{"compound": "In2 N4 Sc1 Y1", "space_group": "R3m", "system": "+2% biaxial strain in the (0001) plane", "method": "MACE-MPA-0 (machine-learned potential)", "energy relative to the unstrained cell [meV/atom]": 11.14, "mean in-plane stress, positive in tension [GPa]": 6.584}
{"compound": "B20 RuGe", "system": "-0.75% uniaxial strain along [001]", "method": "PBEsol", "energy relative to the unstrained cell [meV/atom]": 0.470, "uniaxial stress, positive in tension [GPa]": -1.216}